{"compound": "CsSc3Te4", "space_group": "R-3m", "method": "DFT-r2SCAN", "net magnetic moment μ [μ_B/atom]": 0.0}
{"compound": "hexagonal Ni3Sn2Sb (nickel tin antimonide)", "space_group": "P6/mmm, hexagonal", "method": "DFT-r2SCAN", "net magnetic moment μ [μ_B/atom]": 0.0}
{"compound": "orthorhombic LaLuO3", "measured": "optical gap = 5.6 eV (perovskite)", "method": "DFT-HSE06", "computed minimum direct band gap [eV]": 6.34}
{"compound": "cubic Tl2Ti2O7 (thallium titanium oxide)", "space_group": "Fd-3m, cubic", "method": "DFT-HSE06", "computed minimum direct band gap [eV]": 0.95, "computed SOC-corrected band gap [eV]": 0.64}
{"compound": "Rb3CuZn2Mo4O16", "space_group": "I-42d", "method": "DFT-HSE06", "computed minimum direct band gap [eV]": 3.28}
{"compound": "rhombohedral Ca3Mg2As2Te2", "space_group": "R-3m, rhombohedral", "method": "r2SCAN+rVV10", "formation energy [eV per atom]": -1.5}
{"compound": "tetragonal W3P (tungsten phosphide)", "space_group": "I-42m, tetragonal", "method": "DFT-r2SCAN", "elastic shear modulus [GPa]": 116, "Young modulus [GPa]": 309}
{"compound": "trigonal BaPb2TeSe2", "space_group": "P-3m1, trigonal", "method": "DD-r2SCANH with spin-orbit coupling", "difference between the lowest direct and fundamental band gaps (E_dir − Eg) in DD-r2SCANH [eV]": 0.00}
{"compound": "orthorhombic Th4TiN5 (thorium titanium nitride)", "space_group": "Immm, orthorhombic", "system": "(112) facet", "method": "DFT-r2SCAN", "workfunction [eV]": 2.4}
{"compound": "monoclinic NaCaLa4Pt6As6", "space_group": "C2, monoclinic", "method": "DFT-r2SCAN", "elastic shear modulus [GPa]": 33, "Young modulus [GPa]": 90}
{"compound": "trigonal Sn2GeO6", "space_group": "P321, trigonal", "method": "DFT-r2SCAN", "formation energy [eV per atom]": -1.8}
{"compound": "orthorhombic Sr2BeTiO5 (strontium beryllium titanium oxide)", "space_group": "Imma, orthorhombic", "method": "DFT-r2SCAN", "formation energy [eV per atom]": -3.2}
{"compound": "rhombohedral NiIr11PtCdSn12Bi2", "space_group": "R3m, rhombohedral", "method": "DFT-r2SCAN", "atomic volume [Å3/atom]": 20}
{"compound": "hexagonal Y3ZrTiSn3 intermetallic", "space_group": "P-6c2, hexagonal", "system": "(0001) facet", "method": "DFT-r2SCAN", "surface formation energy [J/m²]": 1.2}
{"compound": "orthorhombic CaPbMg14Te16 (calcium lead magnesium telluride)", "space_group": "Pmm2, orthorhombic", "system": "H interstitial", "method": "r2SCAN, against HSE06's band edges", "defect formation energy of interstitial hydrogen in the +1 charge state for EF at the top of the valence band [eV]": 1.31}
{"compound": "tetragonal BaThSc2IrGeN", "space_group": "P4/nmm, tetragonal", "method": "DFT-r2SCAN", "formation energy [eV per atom]": -1.2}
{"compound": "Cs3YRu4Si2P2", "space_group": "Cmcm", "method": "r2SCAN+rVV10", "D_calc [g/cm3]": 4.19, "E_compound − E_competing phases [meV atom⁻¹]": -2, "cohesive energy [eV per atom]": 4.92, "density of states at the Fermi level [per eV per atom]": 0.37}
{"compound": "Ba24Mo7SeO48", "space_group": "P-1", "method": "r2SCANh", "computed energy gap [eV]": 3.4}
{"compound": "RePt", "space_group": "P-6m2", "system": "(10-10) surface", "method": "DFT-r2SCAN", "surface formation energy [J/m²]": 2.5}
{"compound": "orthorhombic SrNiO3 (strontium nickel oxide)", "space_group": "Pbca, orthorhombic", "method": "r2SCAN+U", "computed minimum direct band gap [eV]": 2.12}
{"compound": "monoclinic AuRuTe4 (gold ruthenium telluride)", "space_group": "P2/m, monoclinic", "method": "r2SCAN+rVV10", "atomic volume [Å3/atom]": 26}
{"compound": "Be3(PO4)2", "space_group": "C2/c", "method": "DFT-HSE06", "net magnetic moment μ [μ_B/atom]": 0.0}
{"compound": "Bi2NiO6", "space_group": "P321", "method": "r2SCAN+U", "remark": "the magnetic order is undecided", "maximum local magnetic moment [μB]": 1.65, "saturation magnetisation μ_0M_s [T]": 0.21, "spin polarization ratio at the Fermi energy (absolute value) [%]": 87, "energy gain of the FM state over the most stable alternative spin configuration [meV per magnetic atom]": 1}
{"compound": "hexagonal Ti3W10C13 (titanium tungsten carbide)", "space_group": "P63/mmc, hexagonal", "method": "DFT-r2SCAN", "elastic shear modulus [GPa]": 269, "Young modulus [GPa]": 650}